{"compound": "methylated amorphous SiO₂ with 2.8 Si-CH₃/nm² and 1.4 OH/nm² (model of SiOCH)", "system": "reaction C3H9OSi* + H* → C3H10OSi at a full inhibitor layer of hexamethyldisilazane (bound by SiMe3(NHSiMe3) + H* → SiC3H9* + SiC3H11N; 0.7 per nm²), 1.45 nm² periodic slab model", "method": "optB88-vdW//r2SCAN+rVV10", "remark": "r2SCAN+rVV10 missed its lab check on layers' densities and losses; from a constrained structure, not a true saddle; one patch of a glass that a learned potential made; the products lie above the transition state; the saddle may be that of another motion; the slab may have a lower form", "activation energy E_a [eV]": 5.29}